Calculated properties

Crystal  System  Theory  Remark  Defect-induced increase in the s-electron population of the atom's sphere
amorphous InGaZnO4 of low density (4.75 g/cm³)  Ga atom (with a share of the trapped electrons; neighbours O at 1.83, 1.88 and 1.93 Å; nearest metal Ga at 2.42 Å; 2.96 Å from the defect) at interstitial H (charge -1; as a hydroxyl; nearest metals Ga at 2.4 Å, Zn at 2.6 Å, In at 2.6 Å, Ga at 3.0 Å and Ga at 3.1 Å)  r2SCAN meta-GGA  a learned potential made the glass; metals trap two of the electrons, and in HSE06 such forms are almost never as stable as charge +1; includes a lasting rearrangement of the glass  0.08
a-GaZnO (Ga:Zn = 1:2)  Zn atom (with a share of the trapped electrons; neighbours O at 1.95 and 2.09 Å; nearest metal Ga at 2.49 Å; 1.45 Å from the defect) at an O vacancy (charge 0; the missing O was bonded to 1 Ga and 2 Zn; nearest metals Zn at 1.4 Å, Ga at 1.5 Å, Zn at 2.2 Å, Ga at 3.2 Å and Ga at 3.5 Å)  r2SCAN meta-GGA  a learned potential made the glass  0.10
amorphous In-Ga oxide (In:Ga = 2:1)  Ga atom (with a share of the trapped electrons; neighbours O at 1.84, 1.91 and 1.95 Å; nearest metal In at 2.92 Å; 2.02 Å from the defect) at an O vacancy (charge 0; the missing O was bonded to 1 In and 2 Ga; nearest metals Ga at 2.0 Å, In at 2.1 Å, Ga at 2.3 Å, In at 2.4 Å and In at 3.2 Å)  r2SCAN meta-GGA  a learned potential made the glass  0.08
amorphous In-Ga-Zn oxide (In:Ga:Zn = 1:1:4)  Ga atom (with a share of the trapped electrons; neighbours O at 1.86, 1.89 and 1.90 Å; nearest metal Zn at 2.66 Å; 1.41 Å from the defect) at an O vacancy (charge 0; the missing O was bonded to 2 Ga and 1 Zn; nearest metals Ga at 1.4 Å, Ga at 1.6 Å, Zn at 1.7 Å, Ga at 3.1 Å and Ga at 3.5 Å)  r2SCAN meta-GGA  a learned potential made the glass  0.07
a-InZnO (In:Zn = 1:1)  In atom (with a share of the trapped electrons; neighbours O at 2.17, 2.20, 2.21, 2.21 and 2.37 Å; nearest metal In at 2.87 Å; 4.89 Å from the defect) at interstitial H (charge -1; as a hydroxyl; nearest metals Zn at 2.5 Å, Zn at 2.6 Å, Zn at 2.7 Å, In at 2.8 Å and Zn at 3.0 Å)  r2SCAN meta-GGA  a learned potential made the glass; it may ionize in a larger cell; metals trap two of the electrons, and in HSE06 such forms are almost never as stable as charge +1; includes a lasting rearrangement of the glass  0.07
amorphous In-Ga-Zn-O (In:Ga:Zn = 4:1:1)  Ga atom (with a share of the trapped electrons; neighbours O at 1.88, 1.89 and 1.98 Å; nearest metal In at 2.66 Å; 1.42 Å from the defect) at an O vacancy (charge 0; the missing O was bonded to 1 In and 2 Ga; nearest metals Ga at 1.4 Å, In at 1.9 Å, Ga at 2.0 Å, In at 3.5 Å and In at 3.6 Å)  r2SCAN meta-GGA  a learned potential made the glass  0.10
amorphous In-Ga-Zn oxide (In:Ga:Zn = 1:3:2)  Zn atom (with a share of the trapped electrons; neighbours O at 1.99, 2.08 and 2.16 Å; nearest metal Ga at 2.52 Å; 1.64 Å from the defect) at an O vacancy (charge 0; the missing O was bonded to 1 In, 1 Ga and 1 Zn; nearest metals Ga at 1.4 Å, Zn at 1.6 Å, In at 2.4 Å, Ga at 3.1 Å and In at 3.4 Å)  r2SCAN meta-GGA  a learned potential made the glass  0.06
amorphous-phase Ga2O3  Ga atom (with a share of the trapped electrons; neighbours O at 1.91, 1.93 and 2.07 Å; nearest metal Ga at 2.58 Å; 1.48 Å from the defect) at an O vacancy (charge 0; the missing O was bonded to 3 Ga; nearest metals Ga at 1.5 Å, Ga at 1.7 Å, Ga at 2.2 Å, Ga at 3.3 Å and Ga at 3.5 Å)  r2SCAN meta-GGA  a learned potential made the glass  0.12
a-GaZnO (Ga:Zn = 5:1)  Ga atom (with a share of the trapped electrons; neighbours O at 1.92, 1.92 and 1.93 Å; H at 2.15 Å; nearest metal Ga at 2.44 Å; 1.54 Å from the defect) at an O vacancy holding one H (charge -1; as H on metal; the missing O was bonded to 3 Ga; nearest metals Ga at 1.5 Å, Ga at 1.7 Å, Ga at 1.9 Å, Ga at 3.3 Å and Ga at 3.5 Å)  r2SCAN meta-GGA  a learned potential made the glass; metals trap two of the electrons, and in HSE06 such forms are almost never as stable as charge +1  0.09
amorphous In-Ga-Zn-O (In:Ga:Zn = 1:1:2)  In atom (with a share of the trapped electrons; neighbours O at 2.15, 2.16 and 2.24 Å; nearest metal In at 2.87 Å; 3.95 Å from the defect) at interstitial H (charge -1; as a hydroxyl; nearest metals Zn at 2.5 Å, Zn at 2.6 Å, Ga at 2.9 Å, In at 3.4 Å and Ga at 3.5 Å)  r2SCAN meta-GGA  a learned potential made the glass; metals trap two of the electrons, and in HSE06 such forms are almost never as stable as charge +1  0.23
amorphous In-Ga-Zn-O (In:Ga:Zn = 3:1:2)  In atom (with a share of the trapped electrons; neighbours O at 2.15, 2.21, 2.21 and 2.25 Å; nearest metal In at 3.01 Å; 1.31 Å from the defect) at an O vacancy (charge 0; the missing O was bonded to 3 In; nearest metals In at 1.3 Å, In at 1.9 Å, In at 2.6 Å, In at 3.6 Å and Zn at 3.8 Å)  r2SCAN meta-GGA  a learned potential made the glass  0.13
amorphous In-Ga-Zn-O (In:Ga:Zn = 5:1:6)  Ga atom (with a share of the trapped electrons; neighbours O at 1.92, 1.93 and 1.94 Å; nearest metal Zn at 2.46 Å; 1.74 Å from the defect) at an O vacancy (charge 0; the missing O was bonded to 1 In, 1 Ga and 1 Zn; nearest metals Zn at 1.5 Å, Ga at 1.7 Å, In at 2.7 Å, Zn at 3.2 Å and Zn at 3.4 Å)  r2SCAN meta-GGA  a learned potential made the glass; it may ionize in a larger cell  0.12
a-GaZnO (Ga:Zn = 1:1)  Zn atom (with a share of the trapped electrons; neighbours O at 1.98, 2.00 and 2.00 Å; nearest metal Ga at 2.33 Å; 4.2 Å from the defect) at interstitial H (charge -1; as a hydroxyl; nearest metals Zn at 2.3 Å, Ga at 2.3 Å, Ga at 2.5 Å, Ga at 3.2 Å and Zn at 3.3 Å)  r2SCAN meta-GGA  a learned potential made the glass; it may ionize in a larger cell; metals trap two of the electrons, and in HSE06 such forms are almost never as stable as charge +1; includes a lasting rearrangement of the glass  0.10
amorphous In-Ga-Zn-O (In:Ga:Zn = 5:1:3)  In atom (with a share of the trapped electrons; neighbours O at 2.16, 2.21, 2.33, 2.34 and 2.46 Å; nearest metal In at 2.84 Å; 3.48 Å from the defect) at interstitial H (charge -1; as a hydroxyl; nearest metals Zn at 2.5 Å, Zn at 2.6 Å, Zn at 2.6 Å, In at 2.9 Å and In at 2.9 Å)  r2SCAN meta-GGA  a learned potential made the glass; metals trap two of the electrons, and in HSE06 such forms are almost never as stable as charge +1; includes a lasting rearrangement of the glass  0.11
amorphous In-Ga-Zn oxide (In:Ga:Zn = 2:1:1)  Ga atom (with a share of the trapped electrons; neighbours O at 1.84, 1.98 and 2.01 Å; nearest metal Zn at 2.45 Å; 1.68 Å from the defect) at an O vacancy (charge 0; the missing O was bonded to 1 In, 1 Ga and 1 Zn; nearest metals Zn at 1.5 Å, Ga at 1.7 Å, In at 2.1 Å, Ga at 2.9 Å and Zn at 3.5 Å)  r2SCAN meta-GGA  a learned potential made the glass  0.09
amorphous In-Ga-Zn-O (In:Ga:Zn = 3:2:1)  In atom (with a share of the trapped electrons; neighbours O at 2.13, 2.16, 2.22 and 2.26 Å; nearest metal In at 2.80 Å; 2.09 Å from the defect) at an O vacancy holding one H (charge -1; as H on metal; the missing O was bonded to 2 In and 2 Ga; nearest metals Ga at 2.0 Å, In at 2.1 Å, In at 2.2 Å, Ga at 2.2 Å and In at 3.5 Å)  r2SCAN meta-GGA  a learned potential made the glass; metals trap two of the electrons, and in HSE06 such forms are almost never as stable as charge +1  0.14
a-GaZnO (Ga:Zn = 1:5)  Zn atom (with a share of the trapped electrons; neighbours O at 1.97, 1.97 and 2.01 Å; nearest metal Zn at 2.51 Å; 5.08 Å from the defect) at an O vacancy holding one H (charge -1; as H on metal; the missing O was bonded to 4 Zn; nearest metals Zn at 1.8 Å, Zn at 1.8 Å, Zn at 2.2 Å, Zn at 2.7 Å and Zn at 3.3 Å)  r2SCAN meta-GGA  a learned potential made the glass; metals trap two of the electrons, and in HSE06 such forms are almost never as stable as charge +1  0.05
amorphous In-Ga-Zn-O (In:Ga:Zn = 1:2:1)  Zn atom (with a share of the trapped electrons; neighbours O at 1.97, 2.02 and 2.22 Å; nearest metal Ga at 2.44 Å; 2.02 Å from the defect) at an O vacancy holding one H (charge -1; as H on metal; the missing O was bonded to 3 Ga; nearest metals Ga at 1.4 Å, Zn at 2.0 Å, Ga at 2.3 Å, Zn at 3.0 Å and Ga at 3.2 Å)  r2SCAN meta-GGA  a learned potential made the glass; metals trap two of the electrons, and in HSE06 such forms are almost never as stable as charge +1  0.10
amorphous In-Ga-Zn-O (In:Ga:Zn = 1:3:6)  Zn atom (with a share of the trapped electrons; neighbours O at 1.97, 2.00 and 2.01 Å; nearest metal Zn at 2.60 Å; 3.12 Å from the defect) at an O vacancy holding one H (charge -1; as H on metal; the missing O was bonded to 1 Ga and 3 Zn; nearest metals Ga at 1.7 Å, Zn at 2.0 Å, Zn at 2.7 Å, Zn at 3.1 Å and Zn at 3.2 Å)  r2SCAN meta-GGA  a learned potential made the glass; it may ionize in a larger cell; metals trap two of the electrons, and in HSE06 such forms are almost never as stable as charge +1  0.07
amorphous In-Ga-Zn-O (In:Ga:Zn = 10:1:1)  In atom (with a share of the trapped electrons; neighbours O at 2.10, 2.12, 2.15 and 2.28 Å; nearest metal In at 2.87 Å; 1.85 Å from the defect) at an O vacancy (charge 0; the missing O was bonded to 3 In; nearest metals In at 1.5 Å, In at 1.9 Å, In at 2.6 Å, In at 3.0 Å and In at 3.5 Å)  r2SCAN meta-GGA  a learned potential made the glass  0.06
a-InGaO (In:Ga = 3:1)  In atom (with a share of the trapped electrons; neighbours O at 2.16, 2.26, 2.29 and 2.44 Å; nearest metal Ga at 2.71 Å; 1.89 Å from the defect) at an O vacancy (charge 0; the missing O was bonded to 1 In and 2 Ga; nearest metals Ga at 1.5 Å, In at 1.9 Å, Ga at 2.4 Å, Ga at 2.7 Å and Ga at 3.5 Å)  r2SCAN meta-GGA  a learned potential made the glass  0.12
amorphous In-Zn oxide (In:Zn = 1:3)  In atom (with a share of the trapped electrons; neighbours O at 2.11, 2.12, 2.16, 2.36 and 2.44 Å; nearest metal In at 2.79 Å; 4.25 Å from the defect) at interstitial H (charge -1; as a hydroxyl; nearest metals Zn at 2.4 Å, Zn at 2.5 Å, Zn at 2.6 Å, Zn at 2.6 Å and Zn at 2.7 Å)  r2SCAN meta-GGA  a learned potential made the glass; it may ionize in a larger cell; metals trap two of the electrons, and in HSE06 such forms are almost never as stable as charge +1  0.10
a-InGaO (In:Ga = 1:1)  In atom (with a share of the trapped electrons; neighbours O at 2.16, 2.17 and 2.32 Å; nearest metal In at 2.93 Å; 1.85 Å from the defect) at an O vacancy (charge 0; the missing O was bonded to 2 In and 1 Ga; nearest metals In at 1.8 Å, In at 2.3 Å, Ga at 3.0 Å, Ga at 3.1 Å and Ga at 3.3 Å)  r2SCAN meta-GGA  a learned potential made the glass  0.25